HSE06 ΔSCF on r2SCAN+rVV10 geometries run on fluorinated wurtzite ZnO(10-10) slab, 11.9 F per nm², surface Zn atom (bonded to 3 O, and to Cl of the adsorbate; 2.6 Å below the adsorbate-free surface's top heavy atom) beside reacted TiCl4 (split into Cl3Ti (on F, O and Zn) and Cl (on Zn)), coverage 0.75 per nm² (remark: its lab check passed, but had no case like this; the surface is metastable, as it has a lower form; its calibration, in a metal, may not carry over; other products may be lower) finished: Zn 2p3/2 binding energy (referenced to the vacuum level of the adsorbate-free surface, calibrated to one measured line) = 1028.37 eV
r2SCAN ΔSCF on r2SCAN+rVV10 geometries run on bare Ag(111), Zn atom (in C2H5Zn; bonded to C, and to 3 Ag of the surface) of the adsorbed product of the step ZnEt2 → ZnEt* + Et*, coverage 0.87 per nm² (remark: its lab check passed, but had no case like this; its calibration, in a metal, may not carry over; the product may have lower forms) finished: Zn 2p3/2 core-level binding energy relative to E_F (calibrated against one experimental peak) = 1021.47 eV